{"formula": "InNb3P6O24", "sg": "No. 146", "xc": "DFT (r2SCAN)", "high-frequency dielectric constant ε_∞": 3.25, "lattice contribution to the permittivity ε_latt": 7.55, "refractive index": 1.80, "birefringence magnitude": 0.033, "sub-bandgap reflectance": 0.082, "optical polarizability [Å³ per formula unit]": 50.0}
{"formula": "wurtzite GeSi", "case": "n-type carriers", "xc": "HSE06 + SOC", "maximum PF/τ at 300 K [×10¹⁰ W/(m K² s)]": 56, "maximum PF/τ at 600 K [×10¹⁰ W/(m K² s)]": 130, "maximum PF/τ at 900 K [×10¹⁰ W/(m K² s)]": 200}
{"formula": "MgZnS2", "sg": "P-4m2", "xc": "DFT (r2SCAN)", "centre wavenumber of the strongest Raman band [cm-1]": 109, "area percentage of the strongest Raman peak": 73, "Raman scattering efficiency of the most intense mode [×10⁻⁹ per cm per sr]": 34, "Raman scattering efficiency dS/dΩ summed over all modes [×10⁻⁹ per cm per sr]": 46, "directionally averaged high-frequency permittivity": 4.53}
{"formula": "Ca4GeS5", "sg": "No. 79", "xc": "DFT (r2SCAN)", "upper limit of the phonon spectrum [cm-1]": 342, "highest LO phonon frequency at Γ [cm-1]": 342, "average phonon frequency [cm-1]": 187, "Debye characteristic temperature from the first moment of the phonon spectrum [K]": 359, "largest phonon band gap [cm-1]": 0, "ZPE [meV atom⁻¹]": 34.8}
{"formula": "CuNd3GeS7", "sg": "No. 173", "xc": "DFT (r2SCAN)", "effective e_33 along the optimum direction [C/m2]": 1.01, "max. longitudinal piezo coefficient d [pC/N]": 19.7, "largest shear piezoelectric modulus d [pC/N]": 23.0, "hydrostatic piezoelectric strain coefficient (magnitude) [pC/N]": 2.4, "maximum longitudinal g coefficient [mV m/N]": 112, "(k_t²)_max [%]": 6.7}
{"formula": "ZrCoP", "sg": "Pnma", "xc": "r2SCAN + SOC", "remark": "The undoped crystal's own electrons and holes change the coefficient by 10 μV/K or more up to 10²¹ per cm³ at 300 K, up to 10²¹ at 600 K and up to 10²¹ at 900 K, and the second set's often at heavier doping and lower temperature too. Those values, of which some even have their sign reversed, hang on the overlap, and on giving electrons and holes the same relaxation time. r2SCAN can close a real gap. HSE06 gives these bands no gap", "intrinsic charge-carrier density (n_i, 300 K) [per cm³]": 1.9e+20, "intrinsic charge-carrier density (n_i, 600 K) [per cm³]": 4.1e+20, "intrinsic charge-carrier density (n_i, 900 K) [per cm³]": 7.5e+20}
{"formula": "Lu2Si2O7", "sg": "C2/m", "xc": "DFT (r2SCAN)", "upper limit of the phonon spectrum [cm-1]": 1172, "highest LO phonon frequency at Γ [cm-1]": 1172, "average phonon frequency [cm-1]": 449, "Debye characteristic temperature from the first moment of the phonon spectrum [K]": 862, "largest phonon band gap [cm-1]": 155, "ZPE [meV atom⁻¹]": 83.5}
{"formula": "Li2B6O9F2", "sg": "No. 9", "xc": "DFT (r2SCAN)", "high-frequency dielectric constant ε_∞": 2.26, "lattice contribution to the permittivity ε_latt": 2.46, "refractive index": 1.50, "birefringence magnitude": 0.061, "sub-bandgap reflectance": 0.041, "optical polarizability [Å³ per formula unit]": 13.8}
{"formula": "Mg2TeO5", "sg": "No. 15", "xc": "DFT (r2SCAN)", "wavenumber ν̃ of the most intense IR line [cm-1]": 388, "integrated IR intensity (strongest peak) [km/mol]": 772, "total integrated IR intensity [km/mol]": 5088, "maximum polar LO phonon wavenumber [cm-1]": 842}
{"formula": "Cr3CoMg2S8", "sg": "No. 166", "xc": "DFT (r2SCAN)", "u_rms,∥c(S, 298 K) [Å]": 0.080, "u_rms,⊥c(S, 298 K) [Å]": 0.083}
{"formula": "InScMnS4", "sg": "No. 74", "case": "600 K", "xc": "DFT (r2SCAN)", "a-axis lattice thermal conductivity [W/m·K]": 2.5, "κ_lat (b axis) [W/m·K]": 2.9, "phonon thermal conductivity parallel to c [W/m·K]": 2.5}
{"formula": "In2ZnSe2S2", "sg": "No. 1", "xc": "r2SCAN + SOC", "Seebeck coefficient S of the undoped material at 900 K [μV/K]": -597}
{"formula": "Sr2CoRuO6", "sg": "C2/m", "case": "at 600 K", "xc": "r2SCAN+U", "a-axis κ_ph within one 100 nm crystallite [W/m·K]": 1.9, "lattice thermal conductivity κ_L of an individual 100 nm crystallite along the b axis [W/m·K]": 2.1, "c-axis κ_ph within one 100 nm crystallite [W/m·K]": 2.3}
{"formula": "rock-salt ZrC", "sg": "Fm-3m", "case": "electrons", "xc": "r2SCAN + SOC", "remark": "The undoped crystal's own electrons and holes change the coefficient by 10 μV/K or more up to 10²¹ per cm³ at 300 K, up to 10²¹ at 600 K and up to 10²¹ at 900 K, and the second set's often at heavier doping and lower temperature too. Those values hang on the overlap, and on giving electrons and holes the same relaxation time. r2SCAN can close a real gap. HSE06 gives these bands no gap", "Seebeck coefficient at 300 K and a carrier concentration of 1e+18 cm⁻³ [μV/K]": -10, "Seebeck coefficient at 300 K and a carrier concentration of 1e+19 cm⁻³ [μV/K]": -10, "Seebeck coefficient at 300 K and a carrier concentration of 1e+20 cm⁻³ [μV/K]": -10, "Seebeck coefficient at 300 K and a carrier concentration of 1e+21 cm⁻³ [μV/K]": -11}
{"formula": "InAlO3", "sg": "P63/mmc", "xc": "DFT (r2SCAN)", "E above hull [meV atom⁻¹]": 32, "cohesive energy E_c [eV atom⁻¹]": 5.45, "D_calc [g cm⁻³]": 5.80}
{"formula": "defect chalcopyrite In2CdTe4", "xc": "DFT (r2SCAN)", "NLO coefficient d_powder [pm/V]": 80.4, "d_max for E(2ω) ∥ E(ω) [pm/V]": 110, "Miller's delta [pm/V]": 0.194}